Computed values

compound	space group	functional	result
Mg2In5	I4/mmm, No. 139	r2SCAN	plasma energy 4.48 eV; vF,rms 8.78 ×10⁵ m/s; ρ0λ product 23.0 ×10⁻¹⁶ Ω m²; minimum plasma frequency 3.64 eV; ωp,max 4.84 eV; electrical resistivity times electron mean free path (ρ·λ) for transport along the best axis 20.3 ×10⁻¹⁶ Ω m²
CaLa2YS4	P2/m, No. 10	r2SCAN	electron occupation of the 5d subshell per lanthanum atom 2.2; electron occupation of the 4f subshell per lanthanum atom 0.2; occupied La 4f band centre relative to EF -2.72 eV; electron occupation of the 4d subshell per yttrium atom 2.0; electron occupation of the 3p subshell per sulfur atom 4.7; occupied S 3p band centre relative to EF -4.80 eV
Ti3RuS6	R-3, No. 148	r2SCAN	mean net atomic charge of Ti from Bader analysis 1.74 e; mean net atomic charge of Ru from Bader analysis 0.66 e; mean net atomic charge of S from Bader analysis -0.98 e
potassium sodium hexafluorosilicate	Pnma, No. 62	r2SCAN	Vzz at the K nucleus -1.32 ×10²¹ V/m²; potassium electric field gradient (EFG) asymmetry parameter 0.54; K quadrupolar coupling constant CQ (absolute value) 1.92 MHz; K NQR frequency ν_NQR (highest line) 1.01 MHz; Vzz at the Na nucleus -0.67 ×10²¹ V/m²; sodium electric field gradient (EFG) asymmetry parameter 0.59